Calculated properties

According to harmonic transition-state theory on RPBE//rev-vdW-DF2, scission of surface-bound H<sub>2</sub> to 2 surface-bound H atoms on the Al/Sc termination of Al<sub>3</sub>Sc(111) (remark: DFT didn't follow the whole path) has a log10 of the forward rate constant in s⁻¹ (200 °C) of 7.6, a log10 of the forward rate constant in s⁻¹ (300 °C) of 8.4, a log10 of the forward rate constant in s⁻¹ (400 °C) of 8.9, a log10 of the backward rate constant in s⁻¹ (300 °C, per site at unit coverages) of 4.4 and a log10 of the reaction probability per collision from the gas (300 °C) of -5.4.